Q: What does r2SCAN+rVV10 give for Fm-3m Au(111) on P63mc ZnS(0001)A [4H polytype] (remark: this method failed a lab check: work of separation)?
A: The separation work is 1.07 J m-2.

Task: estimate the r2SCAN+rVV10 result for a thallium iodide (010)/yttrium disilicate (010) junction.
Answer: separation work 0.668 J m-2, shortest nearest-neighbor distance across the interface 2.38 angstrom and interface dipole potential 1.21 eV

Q: What does r2SCAN+rVV10 with HSE06 band edges give for R-3m SrCN2(01-12) on P63mc CdBr2(0001) [4H polytype]?
A: The valence band step from the substrate to the film is 2.92 eV and the conduction band step from the substrate to the film is 3.44 eV.

Task: estimate the r2SCAN+rVV10 result for a Pt2Ge3(201)/copper(110) junction, fit 4.
Answer: separation work 2.75 J m-2, shortest nearest-neighbor distance across the interface 2.24 angstrom and interfacial contact potential 0.313 eV

Task: estimate the r2SCAN+rVV10 result for a VTc(111)/gallium selenide (0001) [P6_3/mmc] junction (remark: this method failed a lab check: work of separation).
Answer: separation work 1.19 J m-2

Q: What does r2SCAN+rVV10 give for a Pd4Se(001)/HfW2(100) junction?
A: The separation work is 5.69 J m-2, the shortest nearest-neighbor distance across the interface is 2.61 angstrom and the interfacial contact potential is 0.869 eV.

Q: What does r2SCAN+rVV10 give for Pnma LaBO3(101) on Cmcm MgTi2O5(110)?
A: The separation work is 1.02 J m-2, the shortest nearest-neighbor distance across the interface is 1.90 angstrom and the interface dipole potential is -0.246 eV.

Task: estimate the r2SCAN+rVV10 result for a lithium(100)/cadmium uranate (010) junction (remark: this method failed a lab check: work of separation).
Answer: separation work 2.03 J m-2